Calculated properties

| Compound | Case | Functional | Remark | Result |
|---|---|---|---|---|
| non-crystalline Al2O3 carrying 7.2 fluorine atoms per nm² of surface | surface F atom (bonded to 2 Al; 0.2 Å above the adsorbate-free surface's top heavy atom) beside intact adsorbed SiF4, coverage 0.90 per nm² | PBEsol ΔSCF on r²SCAN+rVV10 geometries | its lab check passed, but had no case like this; one small patch, and a learned potential made the glass; the surface is metastable, as it has a lower form; at best metastable, as a reacted form is lower; a bond of the surface opens | BE(F 1s) relative to E_vac of the surface prior to adsorption (single-line experimental calibration) 692.89 eV |
| dissociation of adsorbed SiH2I2 into adsorbed SiH2I and I on O-covered, Si-terminated tetragonal MoSi2(112) (12.1 O nm⁻²) | 1.24 nm² cell | rev-vdW-DF2 | this method missed its lab check on clean surfaces' barriers; the surface itself rearranges; the layer has a lower arrangement that the search missed; the barrier may be too high, as the path starts above the reactants' lowest state; the layer rearranges into a higher form than its reference, and a lower one may exist; may include a further rebuilding of the surface | forward activation barrier from the adsorbed reactant 3.54 eV; E_a of the reverse step, with the products adsorbed apart as the reference 3.78 eV |